Computed values

YTeCl [Pmmn, orthorhombic] | r2SCAN, of the electrons alone | birefringence Δn: 0.679 | refraction index: 2.274
Zn₇Mo [Fm3̄m, cubic] | PBEsol | net spin moment: 0.00 Bohr magnetons per atom
Nb₃TiNa₅O₁₂ [P3, trigonal] | r2SCAN | net spin moment: 0.00 Bohr magnetons per atom
AcLaO₂F₂ [P4̄m2, tetragonal] | r2SCAN | theoretical VBM–CBM gap: 4.84 eV